Simulation summary

Q: What does binary-encounter-Bethe (BEB) theory on G0W0 levels//ωB97X-D3(BJ) give for gaseous AsO(OH) (name: hydroxooxoarsenic) (remark: not checked against measurements)?
A: The total electron ionization cross section at 100 eV is 6.88 Å², the total electron ionization cross section at 200 eV is 5.70 Å², the total electron ionization cross section at 500 eV is 3.46 Å² and the total electron ionization cross section at 1000 eV is 2.12 Å².

Q: What does binary-encounter-Bethe (BEB) theory on G0W0 levels//ωB97X-D3(BJ) give for gaseous TiH2F2 (name: difluorodihydridotitanium) (remark: not checked against measurements)?
A: The total electron ionization cross section at 100 eV is 6.57 Å², the total electron ionization cross section at 200 eV is 5.77 Å², the total electron ionization cross section at 500 eV is 3.70 Å² and the total electron ionization cross section at 1000 eV is 2.33 Å².

Task: estimate the binary-encounter-Bethe (BEB) theory on G0W0 levels//ωB97X-D3(BJ) result for gaseous InCl3(thf) (name: trichloro(tetrahydrofuran)indium) (remark: not checked against measurements).
Answer: total electron ionization cross section at 100 eV 25.3 Å², total electron ionization cross section at 200 eV 20.3 Å², total electron ionization cross section at 500 eV 12.1 Å² and total electron ionization cross section at 1000 eV 7.36 Å²

Task: estimate the binary-encounter-Bethe (BEB) theory on G0W0 levels//ωB97X-D3(BJ) result for gaseous HfH4 (name: hafnium tetrahydride) (remark: not checked against measurements).
Answer: total electron ionization cross section at 100 eV 6.40 Å², total electron ionization cross section at 200 eV 4.82 Å², total electron ionization cross section at 500 eV 2.73 Å² and total electron ionization cross section at 1000 eV 1.63 Å²

Task: estimate the binary-encounter-Bethe (BEB) theory on G0W0 levels//ωB97X-D3(BJ) result for gaseous Cl2O (name: dichlorine monoxide) (remark: not checked against measurements).
Answer: total electron ionization cross section at 100 eV 7.92 Å², total electron ionization cross section at 200 eV 6.36 Å², total electron ionization cross section at 500 eV 3.76 Å² and total electron ionization cross section at 1000 eV 2.28 Å²

Task: estimate the binary-encounter-Bethe (BEB) theory on G0W0 levels//ωB97X-D3(BJ) result for gaseous CrO2(OH)2 (name: dihydroxodioxochromium) (remark: not checked against measurements).
Answer: total electron ionization cross section at 100 eV 10.3 Å², total electron ionization cross section at 200 eV 9.05 Å², total electron ionization cross section at 500 eV 5.82 Å² and total electron ionization cross section at 1000 eV 3.66 Å²

Task: estimate the binary-encounter-Bethe (BEB) theory on G0W0 levels//ωB97X-D3(BJ) result for gaseous HfH3Cl (name: chlorotrihydridohafnium) (remark: not checked against measurements).
Answer: total electron ionization cross section at 100 eV 8.85 Å², total electron ionization cross section at 200 eV 6.75 Å², total electron ionization cross section at 500 eV 3.85 Å² and total electron ionization cross section at 1000 eV 2.31 Å²

Q: What does binary-encounter-Bethe (BEB) theory on G0W0 levels//ωB97X-D3(BJ) give for gaseous CF3CHO (name: trifluoroacetaldehyde) (remark: not checked against measurements)?
A: The total electron ionization cross section at 100 eV is 8.17 Å², the total electron ionization cross section at 200 eV is 7.45 Å², the total electron ionization cross section at 500 eV is 4.89 Å² and the total electron ionization cross section at 1000 eV is 3.11 Å².

Q: What does binary-encounter-Bethe (BEB) theory on G0W0 levels//ωB97X-D3(BJ) give for gaseous SnMe2Cl2 (name: dichlorodimethyltin) (remark: not checked against measurements)?
A: The total electron ionization cross section at 100 eV is 16.2 Å², the total electron ionization cross section at 200 eV is 12.3 Å², the total electron ionization cross section at 500 eV is 7.00 Å² and the total electron ionization cross section at 1000 eV is 4.18 Å².

Task: estimate the binary-encounter-Bethe (BEB) theory on G0W0 levels//ωB97X-D3(BJ) result for gaseous SiHCl2I (name: dichloroiodosilane) (remark: not checked against measurements).
Answer: total electron ionization cross section at 100 eV 14.2 Å², total electron ionization cross section at 200 eV 10.6 Å², total electron ionization cross section at 500 eV 5.90 Å² and total electron ionization cross section at 1000 eV 3.50 Å²

Task: estimate the binary-encounter-Bethe (BEB) theory on G0W0 levels//ωB97X-D3(BJ) result for gaseous GeCl(NH2)3 (name: triaminochlorogermane) (remark: not checked against measurements).
Answer: total electron ionization cross section at 100 eV 14.5 Å², total electron ionization cross section at 200 eV 11.4 Å², total electron ionization cross section at 500 eV 6.65 Å² and total electron ionization cross section at 1000 eV 4.01 Å²

Task: estimate the binary-encounter-Bethe (BEB) theory on G0W0 levels//ωB97X-D3(BJ) result for gaseous (SiMe2OMe)2O (name: 1,3-dimethoxytetramethyldisiloxane) (remark: not checked against measurements).
Answer: total electron ionization cross section at 100 eV 29.1 Å², total electron ionization cross section at 200 eV 23.3 Å², total electron ionization cross section at 500 eV 13.7 Å² and total electron ionization cross section at 1000 eV 8.34 Å²